Relaxed structures from a DFT study of interstitial Na at the Si core of the basal 90° Shockley partial in SiC (P63mc)

They can include metastable forms and reference structures, such as a clean host or a free molecule. Learned potentials proposed many of the starting structures, and made any amorphous part.

The defect in the dipole's cell (C448NaSi448, charge -1), relaxed in r2SCAN:
897
Lattice="19.5304 -20.1947 -1.4829 17.7455 20.1947 1.5496 0 0 12.3107" pbc="T T T"
C 7.015 -2.983 -0.08
Si 5.339 -2.255 -0.093
C 19.131 -17.961 0.002
Si 20.923 -17.34 -0.01
C 15.73 -15.374 0.021
C 20.999 -15.446 0.007
Si 17.493 -14.773 0.017
Si 22.788 -14.824 0.007
C 17.515 -12.888 0.028
C 22.821 -12.92 0.027
Si 15.744 -12.267 0.029
Si 21.048 -12.283 0.028
Si 26.391 -12.312 0.047
C 10.427 -10.421 0.028
C 15.737 -10.39 0.039
C 21.051 -10.389 0.04
C 26.397 -10.396 0.049
Si 13.961 -9.778 0.04
Si 19.271 -9.756 0.043
Si 24.614 -9.75 0.045
C 8.646 -7.957 0.006
Si 10.417 -7.362 0.039
Si 6.936 -4.857 -0.029
Si 28.14 -4.611 0.023
C 33.8 -2.822 0.039
C 28.059 -2.68 -0.031
Si 26.121 -2.088 0.026
C 13.936 -7.9 0.052
C 19.242 -7.862 0.055
C 24.602 -7.839 0.052
C 29.969 -7.816 0.057
Si 15.69 -7.257 0.058
Si 21.013 -7.23 0.054
Si 26.383 -7.187 0.053
C 10.409 -5.511 0.062
C 15.635 -5.374 0.077
C 20.953 -5.341 0.064
C 26.352 -5.277 0.053
C 31.805 -5.288 0.064
Si 12.134 -4.821 0.081
Si 17.382 -4.726 0.074
Si 22.721 -4.693 0.062
C 12.079 -2.935 0.125
C 17.263 -2.835 0.089
C 22.595 -2.802 0.068
Si 15.472 -2.218 0.108
Si 20.773 -2.186 0.076
Si 32.075 -2.196 0.053
C 15.242 -0.333 0.133
C 20.552 -0.304 0.084
C 25.747 -0.245 0.06
C 32.258 -0.219 0.086
Si 18.754 0.322 0.094
Si 10.318 -2.41 0.155
Si 13.421 0.28 0.187
Na 30.208 -0.897 0.409
C 9.896 -0.576 0.452
C 8.311 -0.56 1.106
Si 7.892 -2.394 1.445
C 2.947 -0.318 1.436
Si 4.77 0.293 1.381
C 4.95 2.185 1.443
Si 6.786 2.769 1.445
Si 18.28 -17.319 1.549
C 23.668 -15.469 1.542
Si 7.766 -7.357 1.539
C 7.779 -5.5 1.524
C 4.446 -2.878 1.458
Si 2.724 -2.214 1.469
C 28.35 -0.219 1.47
Si 36.719 0.341 1.546
Si 28.181 2.993 1.542
C 6.827 4.678 1.499
Si 10.428 10.446 1.546
C 15.801 12.312 1.542
C 21.101 12.28 1.539
Si 17.586 12.932 1.537
Si 22.873 12.881 1.538
Si 12.236 12.992 1.547
C 17.649 14.826 1.523
C 22.91 14.759 1.518
Si 14.111 15.476 1.532
Si 19.441 15.451 1.514
C 19.567 17.348 1.488
Si 17.828 17.999 1.5
C 18.351 -15.428 1.554
Si 14.853 -14.753 1.562
Si 20.128 -14.805 1.552
C 14.866 -12.877 1.568
C 20.161 -12.907 1.565
C 25.493 -12.944 1.579
Si 13.092 -12.272 1.569
Si 18.392 -12.273 1.57
Si 23.716 -12.294 1.571
C 13.087 -10.405 1.575
C 18.39 -10.387 1.581
C 23.722 -10.392 1.581
Si 11.311 -9.811 1.57
Si 16.612 -9.761 1.582
Si 21.939 -9.754 1.582
Si 27.288 -9.746 1.591
C 11.298 -7.948 1.578
C 16.582 -7.873 1.595
C 21.917 -7.853 1.592
C 27.287 -7.821 1.593
Si 13.049 -7.3 1.593
Si 18.345 -7.241 1.596
Si 23.694 -7.214 1.592
Si 29.071 -7.164 1.594
C 13.013 -5.425 1.616
C 18.283 -5.355 1.61
C 23.645 -5.318 1.6
C 29.065 -5.226 1.59
Si 9.541 -4.921 1.602
Si 14.745 -4.752 1.62
Si 20.041 -4.713 1.606
Si 25.422 -4.656 1.601
Si 30.889 -4.608 1.601
C 14.643 -2.859 1.646
C 19.914 -2.822 1.615
C 25.316 -2.756 1.612
C 30.961 -2.686 1.601
Si 18.111 -2.2 1.627
Si 23.455 -2.157 1.611
Si 34.705 -2.173 1.584
Si 28.671 -2.106 1.633
C 17.9 -0.316 1.635
C 23.195 -0.282 1.628
C 34.927 -0.281 1.564
Si 21.402 0.334 1.623
Si 26.583 0.401 1.609
C 10.51 2.086 1.647
C 15.93 2.204 1.632
C 21.242 2.227 1.604
C 26.47 2.296 1.574
C 31.683 2.424 1.574
Si 12.302 2.772 1.64
Si 17.695 2.838 1.615
Si 22.988 2.865 1.594
Si 33.437 2.951 1.566
C 12.237 4.675 1.599
C 17.611 4.728 1.592
C 22.921 4.752 1.581
C 28.184 4.851 1.559
Si 8.632 5.29 1.562
Si 14.02 5.335 1.594
Si 19.379 5.363 1.585
Si 24.671 5.41 1.576
Si 29.95 5.452 1.567
C 8.639 7.222 1.555
C 13.991 7.244 1.574
C 19.338 7.257 1.57
C 24.644 7.287 1.57
C 29.955 7.322 1.575
Si 12.205 7.87 1.569
Si 17.559 7.88 1.57
Si 22.872 7.883 1.568
Si 28.178 7.913 1.572
C 12.205 9.784 1.554
C 17.55 9.772 1.557
C 22.857 9.759 1.558
Si 15.777 10.41 1.554
Si 21.091 10.391 1.554
Si 26.396 10.372 1.565
C 9.557 -3.09 1.665
Si 12.862 -2.26 1.673
Si 16.094 0.31 1.66
C 12.57 -0.377 1.754
Si 31.583 0.598 1.758
Si 10.703 0.185 1.889
Si 7.497 0.206 2.754
Si 29.384 0.57 2.81
C 5.628 -0.361 2.89
Si 6.936 -4.857 3.049
C 7.015 -2.983 2.998
Si 5.339 -2.255 2.985
C 0.289 -0.299 3.017
Si 2.094 0.323 2.988
C 7.691 2.105 2.974
C 2.26 2.216 3.006
Si 4.07 2.828 2.992
Si 5.938 5.335 3.04
Si 22.074 15.419 3.049
C 16.92 17.364 3.048
C 19.133 -17.963 3.085
Si 20.923 -17.341 3.071
C 15.705 -15.414 3.096
C 21 -15.447 3.087
Si 17.477 -14.794 3.095
Si 22.788 -14.824 3.086
C 17.507 -12.9 3.105
C 22.821 -12.92 3.106
Si 15.741 -12.269 3.11
Si 21.047 -12.283 3.107
Si 26.391 -12.312 3.125
C 10.427 -10.421 3.105
C 15.737 -10.391 3.119
C 21.051 -10.39 3.119
C 26.397 -10.396 3.128
Si 13.961 -9.779 3.118
Si 19.271 -9.756 3.122
Si 24.614 -9.751 3.123
C 8.646 -7.957 3.084
C 13.936 -7.9 3.13
C 19.242 -7.862 3.133
C 24.601 -7.841 3.13
C 29.969 -7.819 3.133
Si 10.417 -7.362 3.116
Si 15.69 -7.258 3.136
Si 21.013 -7.23 3.133
Si 26.381 -7.19 3.134
C 10.409 -5.511 3.139
C 20.952 -5.342 3.143
C 26.349 -5.284 3.142
C 31.804 -5.299 3.122
Si 22.719 -4.694 3.142
C 22.591 -2.805 3.15
C 33.749 -2.803 3.109
Si 31.973 -2.117 3.122
Si 34.131 0.361 3.127
C 23.871 2.25 3.131
C 34.252 2.259 3.105
C 29.058 2.389 3.054
Si 9.547 2.694 3.139
Si 20.352 2.848 3.141
Si 25.595 2.918 3.12
Si 30.802 3.009 3.111
C 9.531 4.629 3.118
C 14.933 4.713 3.137
C 20.272 4.736 3.124
C 25.557 4.797 3.105
C 30.829 4.86 3.115
Si 11.322 5.3 3.129
Si 16.708 5.355 3.129
Si 22.032 5.373 3.118
Si 27.307 5.444 3.103
C 11.312 7.224 3.109
C 16.67 7.254 3.111
C 21.995 7.261 3.107
C 27.297 7.313 3.108
Si 9.532 7.87 3.095
Si 14.885 7.876 3.11
Si 20.221 7.879 3.107
Si 25.522 7.898 3.107
C 9.536 9.792 3.084
C 14.881 9.777 3.096
C 20.208 9.764 3.095
C 25.511 9.763 3.103
Si 13.104 10.424 3.091
Si 18.439 10.402 3.093
Si 23.739 10.377 3.095
C 13.125 12.337 3.081
C 18.459 12.299 3.078
C 23.739 12.253 3.081
Si 14.921 12.946 3.08
Si 20.236 12.915 3.074
C 14.982 14.842 3.071
C 20.293 14.805 3.056
Si 16.787 15.467 3.062
C 15.635 -5.375 3.154
Si 12.134 -4.821 3.159
Si 17.382 -4.726 3.152
Si 28.136 -4.626 3.155
C 12.079 -2.935 3.203
C 17.263 -2.835 3.166
C 28.031 -2.703 3.22
Si 10.318 -2.41 3.232
Si 15.471 -2.218 3.185
Si 20.771 -2.187 3.153
Si 26.142 -2.093 3.192
C 15.242 -0.333 3.21
C 20.545 -0.306 3.156
C 25.87 -0.227 3.206
C 32.389 -0.246 3.176
Si 18.751 0.322 3.168
Si 24.05 0.361 3.172
C 13.24 2.173 3.19
C 18.596 2.216 3.154
Si 15.015 2.82 3.168
Si 13.421 0.28 3.264
C 9.895 -0.575 3.53
C 8.311 -0.561 4.184
C 4.446 -2.878 4.537
Si 7.892 -2.394 4.523
Si 2.725 -2.214 4.548
C 2.947 -0.318 4.516
C 29.689 -0.197 4.51
Si 4.771 0.293 4.459
C 4.95 2.184 4.522
Si 6.786 2.769 4.524
Si 18.263 -17.328 4.623
C 23.668 -15.47 4.621
C 18.342 -15.436 4.631
Si 14.838 -14.775 4.637
Si 20.121 -14.809 4.628
C 14.861 -12.89 4.645
C 20.157 -12.91 4.643
Si 13.092 -12.273 4.646
Si 18.388 -12.279 4.646
Si 23.716 -12.294 4.65
Si 11.311 -9.812 4.647
Si 7.766 -7.357 4.617
C 7.779 -5.5 4.602
Si 34.688 -2.177 4.649
Si 29.204 -2.034 4.634
Si 36.727 0.338 4.636
C 31.613 2.288 4.636
Si 33.385 2.892 4.642
Si 28.184 2.97 4.619
C 6.827 4.678 4.577
C 28.19 4.842 4.63
Si 8.632 5.29 4.639
Si 24.672 5.406 4.646
C 8.639 7.222 4.633
C 19.338 7.257 4.648
C 24.645 7.284 4.643
Si 12.205 7.869 4.646
Si 17.559 7.879 4.648
Si 22.872 7.882 4.644
Si 28.178 7.913 4.649
C 12.206 9.783 4.631
C 17.55 9.772 4.634
C 22.857 9.758 4.635
Si 10.428 10.444 4.623
Si 15.777 10.41 4.632
Si 21.091 10.391 4.631
Si 26.396 10.372 4.642
C 15.801 12.311 4.62
C 21.101 12.279 4.616
Si 17.587 12.931 4.615
Si 22.873 12.881 4.616
Si 12.237 12.99 4.615
C 17.65 14.824 4.601
C 22.91 14.759 4.596
Si 14.098 15.496 4.604
Si 19.441 15.45 4.592
C 19.57 17.348 4.567
Si 17.83 17.998 4.581
C 25.493 -12.944 4.657
C 13.088 -10.405 4.653
C 18.388 -10.391 4.658
C 23.723 -10.391 4.661
Si 16.612 -9.762 4.66
Si 21.939 -9.754 4.66
Si 27.289 -9.746 4.67
C 11.298 -7.949 4.655
C 16.582 -7.873 4.673
C 21.918 -7.853 4.67
C 27.291 -7.821 4.671
Si 13.049 -7.3 4.67
Si 18.344 -7.241 4.674
Si 23.695 -7.212 4.671
Si 29.077 -7.173 4.676
C 13.013 -5.425 4.693
C 18.282 -5.355 4.688
C 23.642 -5.319 4.68
C 29.088 -5.247 4.674
Si 9.541 -4.921 4.68
Si 14.744 -4.752 4.698
Si 20.04 -4.713 4.685
Si 25.417 -4.651 4.685
Si 30.923 -4.652 4.666
C 9.557 -3.09 4.743
C 14.642 -2.859 4.724
C 19.912 -2.822 4.693
C 25.289 -2.76 4.708
C 31.002 -2.756 4.658
Si 18.11 -2.2 4.704
Si 23.446 -2.156 4.696
C 17.898 -0.316 4.711
C 23.179 -0.284 4.688
C 34.947 -0.286 4.662
Si 16.094 0.31 4.737
Si 21.396 0.334 4.688
Si 31.472 0.386 4.666
C 10.51 2.086 4.724
C 15.93 2.204 4.709
C 21.242 2.228 4.678
C 26.443 2.365 4.664
Si 12.302 2.771 4.718
Si 17.695 2.838 4.691
Si 22.99 2.867 4.67
C 12.237 4.675 4.676
C 17.611 4.728 4.669
C 22.92 4.754 4.655
Si 14.02 5.335 4.672
Si 19.378 5.363 4.661
Si 29.948 5.454 4.654
C 13.992 7.243 4.652
C 29.954 7.324 4.657
Si 12.862 -2.26 4.75
C 12.571 -0.377 4.832
Si 26.634 0.493 4.828
Si 10.703 0.185 4.967
Si 7.497 0.206 5.832
C 5.628 -0.361 5.968
Si 20.916 -17.343 6.146
Si 6.936 -4.857 6.127
C 7.015 -2.983 6.076
Si 5.34 -2.256 6.063
C 0.293 -0.302 6.102
Si 2.095 0.322 6.069
Si 28.751 0.515 6.073
C 7.692 2.105 6.052
C 2.26 2.215 6.086
Si 4.07 2.828 6.071
Si 5.938 5.335 6.118
C 14.977 14.846 6.143
C 20.293 14.805 6.134
Si 22.074 15.418 6.127
Si 16.783 15.467 6.137
C 16.912 17.363 6.122
C 19.122 -17.966 6.159
C 15.701 -15.42 6.174
C 20.995 -15.449 6.163
Si 17.471 -14.798 6.172
Si 22.785 -14.825 6.163
C 17.505 -12.904 6.183
C 22.819 -12.921 6.184
Si 15.739 -12.274 6.185
Si 21.045 -12.285 6.184
Si 26.392 -12.312 6.203
C 10.428 -10.421 6.181
C 15.736 -10.394 6.195
C 21.051 -10.391 6.196
C 26.398 -10.396 6.206
Si 13.961 -9.779 6.195
Si 19.27 -9.758 6.199
Si 24.618 -9.746 6.201
C 8.646 -7.958 6.161
C 13.936 -7.9 6.208
C 19.242 -7.863 6.211
C 24.61 -7.831 6.208
C 29.973 -7.826 6.213
Si 10.417 -7.362 6.194
Si 15.69 -7.258 6.214
Si 21.013 -7.23 6.211
Si 26.394 -7.173 6.209
C 10.409 -5.512 6.217
C 15.635 -5.375 6.232
C 20.951 -5.342 6.221
C 26.374 -5.254 6.213
C 31.813 -5.314 6.206
Si 12.134 -4.821 6.236
Si 17.381 -4.726 6.23
Si 22.718 -4.693 6.22
Si 28.171 -4.558 6.202
C 17.262 -2.834 6.244
C 22.584 -2.804 6.228
C 33.747 -2.807 6.188
C 28.166 -2.58 6.186
Si 20.768 -2.185 6.231
Si 31.973 -2.141 6.197
Si 26.184 -2.048 6.229
C 20.543 -0.304 6.229
C 32.284 -0.26 6.197
Si 18.75 0.323 6.243
Si 23.998 0.36 6.242
Si 34.069 0.354 6.184
C 18.594 2.216 6.23
C 34.229 2.246 6.18
C 23.856 2.255 6.208
C 29.021 2.38 6.151
Si 9.548 2.694 6.217
Si 15.015 2.82 6.246
Si 20.351 2.848 6.216
Si 25.576 2.946 6.2
Si 30.768 2.935 6.176
C 9.531 4.629 6.196
C 14.933 4.713 6.215
C 20.272 4.736 6.201
C 25.547 4.818 6.188
C 30.82 4.816 6.185
Si 11.323 5.3 6.207
Si 16.709 5.354 6.206
Si 22.032 5.374 6.194
Si 27.306 5.444 6.174
C 11.312 7.224 6.187
C 16.67 7.254 6.189
C 21.995 7.263 6.184
C 27.297 7.314 6.183
Si 9.533 7.87 6.173
Si 14.885 7.876 6.188
Si 20.221 7.879 6.184
Si 25.521 7.898 6.182
C 9.537 9.791 6.162
C 14.881 9.776 6.173
C 20.207 9.765 6.172
C 25.511 9.763 6.18
Si 13.104 10.424 6.168
Si 18.439 10.402 6.17
Si 23.739 10.377 6.173
C 13.124 12.337 6.155
C 18.459 12.299 6.156
C 23.739 12.253 6.159
Si 14.919 12.95 6.155
Si 20.236 12.915 6.152
C 12.08 -2.935 6.281
Si 10.318 -2.41 6.31
Si 15.471 -2.217 6.263
C 15.242 -0.332 6.288
C 25.727 -0.231 6.278
Si 13.421 0.28 6.342
C 13.241 2.173 6.268
C 9.896 -0.576 6.608
C 8.311 -0.561 7.261
Si 4.771 0.292 7.538
C 4.445 -2.879 7.614
Si 7.892 -2.394 7.601
Si 2.724 -2.214 7.625
C 2.948 -0.319 7.596
C 29.673 -0.188 7.626
C 4.951 2.184 7.6
Si 6.787 2.769 7.601
C 19.566 17.347 7.644
Si 18.26 -17.328 7.699
C 23.667 -15.47 7.697
C 18.34 -15.437 7.708
Si 14.84 -14.773 7.713
Si 20.12 -14.809 7.705
C 14.862 -12.889 7.722
C 20.156 -12.911 7.72
C 25.492 -12.944 7.734
Si 13.093 -12.273 7.721
Si 18.387 -12.28 7.723
Si 23.716 -12.293 7.726
C 13.088 -10.406 7.73
C 18.388 -10.392 7.734
C 23.724 -10.389 7.736
Si 11.311 -9.813 7.724
Si 16.611 -9.763 7.736
Si 21.94 -9.753 7.737
Si 27.29 -9.744 7.746
C 11.298 -7.949 7.733
C 16.582 -7.874 7.75
C 21.92 -7.851 7.747
C 27.293 -7.817 7.747
Si 7.766 -7.357 7.694
Si 13.049 -7.3 7.748
Si 23.698 -7.208 7.747
Si 29.076 -7.165 7.746
C 7.779 -5.5 7.679
C 29.089 -5.232 7.739
Si 30.923 -4.651 7.743
C 31.007 -2.757 7.738
Si 34.68 -2.179 7.724
Si 29.209 -2.017 7.7
C 34.906 -0.287 7.723
Si 36.704 0.336 7.706
Si 31.422 0.388 7.712
C 31.605 2.279 7.714
C 26.428 2.38 7.736
Si 22.98 2.869 7.744
Si 33.371 2.885 7.717
Si 28.165 2.996 7.695
C 6.828 4.678 7.654
C 17.611 4.728 7.747
C 22.917 4.758 7.733
C 28.183 4.86 7.712
Si 8.632 5.29 7.717
Si 14.021 5.334 7.749
Si 19.379 5.363 7.739
Si 24.665 5.421 7.724
Si 29.949 5.444 7.723
C 8.639 7.222 7.711
C 13.992 7.243 7.729
C 19.339 7.257 7.725
C 24.642 7.295 7.721
C 29.957 7.318 7.731
Si 12.206 7.869 7.724
Si 17.559 7.879 7.725
Si 22.87 7.886 7.722
Si 28.179 7.912 7.724
C 12.207 9.782 7.709
C 17.55 9.772 7.712
C 22.855 9.761 7.713
Si 10.43 10.441 7.702
Si 15.776 10.41 7.709
Si 21.09 10.392 7.709
Si 26.396 10.371 7.719
C 15.8 12.313 7.696
C 21.1 12.28 7.694
Si 17.585 12.932 7.693
Si 22.872 12.881 7.693
Si 12.24 12.981 7.696
C 17.648 14.825 7.678
C 22.91 14.759 7.673
Si 14.101 15.491 7.682
Si 19.44 15.45 7.669
Si 17.825 17.997 7.656
Si 18.344 -7.241 7.751
C 13.013 -5.425 7.771
C 18.281 -5.355 7.765
C 23.649 -5.314 7.754
Si 9.541 -4.922 7.757
Si 14.745 -4.752 7.775
Si 20.038 -4.712 7.762
Si 25.428 -4.641 7.752
C 9.558 -3.09 7.821
C 14.643 -2.859 7.802
C 19.909 -2.822 7.77
C 25.318 -2.755 7.756
Si 12.862 -2.26 7.828
Si 18.109 -2.199 7.781
Si 23.456 -2.151 7.761
C 17.899 -0.315 7.789
C 23.15 -0.284 7.769
Si 16.094 0.31 7.815
Si 21.381 0.334 7.77
Si 26.655 0.494 7.785
C 10.51 2.086 7.802
C 15.93 2.204 7.787
C 21.234 2.229 7.756
Si 12.303 2.771 7.796
Si 17.695 2.838 7.769
C 12.237 4.675 7.754
C 12.571 -0.377 7.91
Si 10.704 0.185 8.045
Si 7.498 0.206 8.91
C 5.629 -0.361 9.046
Si 5.34 -2.256 9.14
Si 2.087 0.322 9.144
Si 28.771 0.532 9.132
C 7.692 2.105 9.129
Si 4.068 2.827 9.147
C 19.124 -17.964 9.234
Si 20.918 -17.342 9.222
C 20.997 -15.448 9.239
Si 22.786 -14.825 9.239
C 8.646 -7.958 9.239
Si 6.936 -4.858 9.204
C 7.015 -2.983 9.153
C 28.148 -2.604 9.236
C 2.257 2.214 9.161
C 29.022 2.403 9.229
Si 30.768 2.945 9.245
Si 5.938 5.334 9.195
Si 27.299 5.461 9.247
C 9.537 9.79 9.24
Si 13.105 10.422 9.247
Si 18.439 10.402 9.248
C 13.126 12.334 9.237
C 18.458 12.299 9.234
C 23.738 12.254 9.237
Si 14.92 12.949 9.234
Si 20.236 12.915 9.23
C 14.978 14.845 9.223
C 20.293 14.805 9.212
Si 22.074 15.418 9.204
Si 16.782 15.468 9.215
C 16.907 17.365 9.199
C 15.703 -15.414 9.252
Si 17.474 -14.794 9.25
C 17.506 -12.901 9.261
C 22.82 -12.92 9.26
Si 15.74 -12.271 9.262
Si 21.047 -12.283 9.26
Si 26.392 -12.311 9.28
C 10.427 -10.421 9.261
C 15.736 -10.392 9.273
C 21.051 -10.39 9.272
C 26.398 -10.395 9.282
Si 13.961 -9.779 9.272
Si 19.271 -9.756 9.274
Si 24.617 -9.746 9.278
C 13.936 -7.9 9.285
C 19.242 -7.862 9.287
C 24.609 -7.832 9.285
C 29.972 -7.823 9.287
Si 10.417 -7.362 9.272
Si 15.69 -7.258 9.291
Si 21.013 -7.23 9.287
Si 26.392 -7.176 9.285
C 10.409 -5.512 9.295
C 15.635 -5.374 9.31
C 20.951 -5.341 9.297
C 26.371 -5.26 9.287
C 31.812 -5.31 9.286
Si 12.134 -4.821 9.314
Si 17.382 -4.726 9.308
Si 22.719 -4.693 9.293
Si 28.166 -4.574 9.268
C 17.263 -2.834 9.322
C 22.586 -2.805 9.297
C 33.747 -2.806 9.271
Si 15.472 -2.217 9.341
Si 20.768 -2.185 9.306
Si 26.172 -2.059 9.282
Si 31.973 -2.136 9.269
C 20.537 -0.304 9.313
C 32.266 -0.255 9.263
C 25.76 -0.235 9.309
Si 18.748 0.323 9.324
Si 24.003 0.358 9.296
Si 34.054 0.355 9.258
C 13.241 2.173 9.346
C 18.594 2.216 9.31
C 34.224 2.246 9.256
C 23.85 2.255 9.282
Si 9.548 2.694 9.295
Si 15.016 2.82 9.324
Si 20.35 2.849 9.296
Si 25.56 2.963 9.256
C 9.531 4.629 9.273
C 14.934 4.713 9.293
C 20.272 4.737 9.28
C 25.541 4.832 9.262
C 30.824 4.823 9.261
Si 11.323 5.3 9.285
Si 16.709 5.354 9.284
Si 22.032 5.375 9.273
C 11.312 7.224 9.264
C 16.671 7.254 9.267
C 21.996 7.263 9.263
C 27.294 7.324 9.261
Si 9.533 7.869 9.25
Si 14.885 7.876 9.265
Si 20.221 7.879 9.262
Si 25.519 7.901 9.262
C 14.882 9.776 9.251
C 20.207 9.765 9.25
C 25.509 9.766 9.259
Si 23.738 10.378 9.251
C 12.08 -2.935 9.358
Si 10.318 -2.41 9.388
C 15.243 -0.332 9.366
Si 13.421 0.28 9.42
C 9.896 -0.576 9.685
C 8.311 -0.561 10.339
Si 4.77 0.293 10.613
C 4.445 -2.878 10.691
Si 7.892 -2.394 10.678
Si 2.724 -2.214 10.702
Si 29.161 -2.067 10.724
C 2.946 -0.318 10.67
C 29.639 -0.185 10.713
C 4.95 2.184 10.676
Si 6.786 2.769 10.678
Si 28.158 3.037 10.749
C 6.827 4.678 10.732
Si 19.44 15.451 10.747
C 19.566 17.349 10.72
Si 17.825 17.998 10.731
C 18.023 19.894 10.724
Si 18.274 -17.321 10.776
C 23.668 -15.469 10.774
C 18.349 -15.429 10.786
Si 14.845 -14.764 10.792
Si 20.126 -14.806 10.781
C 14.862 -12.883 10.8
C 20.16 -12.908 10.797
C 25.493 -12.944 10.812
Si 13.092 -12.27 10.799
Si 18.392 -12.273 10.799
Si 23.716 -12.293 10.803
C 13.087 -10.404 10.809
C 18.389 -10.387 10.811
C 23.723 -10.39 10.813
Si 11.311 -9.811 10.803
Si 16.612 -9.76 10.813
Si 21.939 -9.754 10.814
Si 27.289 -9.745 10.824
C 11.298 -7.948 10.811
C 16.582 -7.872 10.827
C 21.917 -7.853 10.824
C 27.29 -7.819 10.825
Si 7.766 -7.357 10.772
Si 13.049 -7.3 10.826
Si 18.345 -7.24 10.828
Si 23.694 -7.213 10.824
Si 29.076 -7.17 10.821
C 7.779 -5.5 10.757
C 13.013 -5.425 10.849
C 18.283 -5.354 10.842
C 23.643 -5.32 10.83
C 29.087 -5.241 10.811
Si 9.541 -4.921 10.835
Si 20.041 -4.712 10.839
Si 25.419 -4.655 10.822
Si 30.92 -4.649 10.824
C 19.915 -2.821 10.849
C 25.293 -2.768 10.811
C 31.007 -2.742 10.828
Si 23.446 -2.154 10.829
Si 34.696 -2.175 10.793
C 23.164 -0.282 10.841
C 34.893 -0.282 10.805
Si 21.387 0.335 10.846
Si 36.7 0.339 10.784
Si 31.435 0.416 10.778
Si 26.585 0.541 10.818
C 21.237 2.229 10.836
C 31.606 2.292 10.793
C 26.414 2.41 10.79
Si 17.695 2.838 10.848
Si 22.984 2.867 10.824
Si 33.379 2.894 10.795
C 12.237 4.675 10.832
C 17.611 4.728 10.826
C 22.92 4.755 10.814
C 28.182 4.882 10.786
Si 8.632 5.29 10.795
Si 14.021 5.335 10.827
Si 19.379 5.363 10.818
Si 24.669 5.413 10.809
Si 29.953 5.455 10.796
C 8.639 7.222 10.789
C 13.992 7.243 10.807
C 19.338 7.257 10.804
C 24.644 7.29 10.805
C 29.957 7.324 10.808
Si 12.206 7.87 10.802
Si 17.559 7.879 10.803
Si 22.871 7.884 10.802
Si 28.179 7.913 10.804
C 12.207 9.784 10.788
C 17.55 9.772 10.79
C 22.856 9.76 10.791
Si 10.429 10.443 10.778
Si 15.777 10.41 10.787
Si 21.09 10.391 10.787
Si 26.396 10.372 10.798
C 15.8 12.312 10.774
C 21.1 12.28 10.772
Si 17.586 12.932 10.77
Si 22.872 12.881 10.771
Si 12.24 12.983 10.774
C 17.648 14.825 10.756
C 22.91 14.759 10.751
Si 14.1 15.491 10.761
Si 14.745 -4.752 10.853
C 9.557 -3.091 10.898
C 14.643 -2.859 10.879
Si 12.862 -2.26 10.906
Si 18.111 -2.2 10.86
C 17.901 -0.315 10.87
Si 16.095 0.31 10.895
C 10.51 2.086 10.88
C 15.93 2.204 10.866
Si 12.303 2.772 10.873
C 12.571 -0.377 10.987
Si 10.704 0.185 11.122
Si 7.497 0.206 11.987
Si 28.55 0.646 12.005
C 5.628 -0.361 12.122
Si 2.091 0.323 12.219
C 7.691 2.105 12.207
C 2.259 2.215 12.238
Si 4.069 2.828 12.224
C 34.24 2.263 12.335
C 29.018 2.411 12.298
Si 30.785 2.955 12.329
C 30.821 4.828 12.337
Si 5.938 5.335 12.272
Si 27.303 5.453 12.336
C 11.312 7.225 12.342
C 16.67 7.254 12.345
C 21.995 7.262 12.342
C 27.296 7.318 12.343
Si 9.533 7.87 12.328
Si 14.885 7.877 12.343
Si 20.221 7.879 12.34
Si 25.52 7.9 12.342
C 9.537 9.793 12.318
C 14.881 9.777 12.329
C 20.207 9.765 12.328
C 25.51 9.765 12.337
Si 13.103 10.425 12.326
Si 18.439 10.402 12.326
Si 23.738 10.378 12.329
C 13.123 12.34 12.318
C 18.458 12.299 12.311
C 23.739 12.253 12.314
Si 14.92 12.947 12.311
Si 20.236 12.915 12.307
C 14.979 14.842 12.3
C 20.293 14.805 12.289
Si 22.074 15.419 12.282
Si 16.784 15.467 12.293
C 16.914 17.366 12.275
Si 23.998 0.354 12.377
Si 34.062 0.375 12.354
C 13.241 2.173 12.423
C 18.596 2.216 12.388
C 23.86 2.251 12.366
Si 9.547 2.694 12.372
Si 15.015 2.82 12.402
Si 20.353 2.848 12.375
Si 25.582 2.932 12.353
C 9.531 4.629 12.351
C 14.933 4.713 12.37
C 20.273 4.736 12.359
C 25.552 4.807 12.353
Si 11.322 5.3 12.362
Si 16.708 5.355 12.362
Si 22.033 5.373 12.352
C 18.031 19.895 13.796
